First-principles data

We ran r2SCAN+SOC on ordered Ba0.75Sr0.25CuSb [C2/m] (remark: doubtful: it includes the strain energy of another functional's geometry) and found that its alloy formation enthalpy from the P63/mmc parent compounds BaCuSb and SrCuSb is 4.812 meV atom⁻¹.